Simulation summary

Task: estimate the r2SCAN+rVV10 result for cadmium at the silicon position in In1 Si1 Te3 (space group P-31m) (1/6 substitution) (remark: doubtful).
Answer: substitution energy 1.39 eV

Task: estimate the HSEsol result for Cu1 Ir2 Ti1 (space group P4/mmm).
Answer: density of states within about 0.4 eV of the Fermi level 0.606 states/eV per atom

Task: estimate the HSEsol result for the Cu2 Hf1 (10-11) surface (space group P6/mmm) (slab thickness = 6.7 Å).
Answer: theoretical band gap 0.00 eV

Q: What does GGA-PBEsol give for the Mn1 Sb2 Sr1 (101) surface (space group P4/nmm) (slab thickness = 8.1 Å) (remark: not the ground state)?
A: The work function is 3.66 eV.

Q: What does GGA-PBEsol give for hafnium at the zirconium position in Au1 Ge2 Zr2 (space group P4/mbm) (1/12 substitution)?
A: The density of states within about 0.4 eV of the Fermi level is 0.411 states/eV per atom.

Q: What does EAM (force field) give for Ni4 Pd4 Pt1 (space group I4/mmm)?
A: The elastic constant C44 is 83.18 GPa, the highest zone-centre vibration of the computed cell is 223.4 cm⁻¹, the energy of mixing from Pd4Ni5 and Pd4Pt5 in the I4/mmm structure is -26.74 meV/atom, the Poisson's ratio (Hill average) is 0.362, the longitudinal speed of sound in a polycrystal is 4.498 km/s and the transverse speed of sound in a polycrystal is 2.092 km/s.

Task: estimate the HSE result for neutral lead on the selenium site (site 1 of 7) in Pb5 S1 Se7 Sn3 (space group Pm) (32-atom simulation cell).
Answer: theoretical gap between filled and empty levels 0.000 eV

Q: What does HSE give for a (101) thin film of Ga3 Zr5 (ca. 7 Å thick, outermost gallium exchanged for silicon)?
A: The density of states within about 0.2 eV of the Fermi level is 0.674 states/eV per atom.

Q: What does GGA-PBEsol give for Nb5 Pt1 (space group P-1)?
A: The density of states within about 0.4 eV of the Fermi level is 0.820 states/eV per atom, the shear modulus (Hill average) is 65.70 GPa, the Young's modulus (Hill average) is 178.2 GPa, the Poisson's ratio (Hill average) is 0.356, the longitudinal speed of sound in a polycrystal is 5.244 km/s and the transverse speed of sound in a polycrystal is 2.479 km/s.

Task: estimate the GGA-PBEsol result for zinc at the silver position in Ag1 Cu3 (space group P4/mmm) (12.5% Zn-doped).
Answer: density of states within about 0.4 eV of the Fermi level 0.287 states/eV per atom

Q: What does r²SCAN give for B1 Ga1 Mn1 (space group Cmmm)?
A: The density of states within about 0.2 eV of the Fermi level is 0.365 states/eV per atom.

Task: estimate the r²SCAN result for the neutral rhodium self-interstitial in La3 Pt7 Rh2 (space group C2/m) (36-atom simulation cell).
Answer: density of states within about 0.4 eV of the Fermi level 0.639 states/eV per atom

Q: What does r2SCAN-L give for Ni substituting for Pt (10-fold site) in Pt8Al21 (space group I41/a) (1 in 16)?
A: The density of states within about 0.4 eV of the Fermi level is 0.212 states/eV per atom.

Task: estimate the vdW-DF3-opt2 result for the Ba1 O4 S1 (001) surface (space group Pnma) (slab thickness = 7.1 Å).
Answer: electron affinity 1.96 eV

Task: estimate the HSE result for Ba3Ru4Ga4 (space group I-43m) (remark: doubtful: it includes the strain energy of another functional's geometry).
Answer: formation energy -0.27 eV/atom

Task: estimate the HSE12s result for the Na2 Pt1 Te2 (010) surface (space group Cmc21) (slab thickness = 11.4 Å).
Answer: ionization energy 4.91 eV